Computed values

crystal & symmetry & system & functional & remark & pair binding energy (positive when binding is favorable) [eV] \\
\hline
Mo & Im$\bar{3}$m & pair of substitutional ruthenium (replacing molybdenum) and interstitial hydrogen atoms, separated by 3.61 Å, 1 host atom adjacent to both, 4 Mo around H, 108-site supercell & RPBE on rescaled r2SCAN geometries & not checked against measurements & 0.002 \\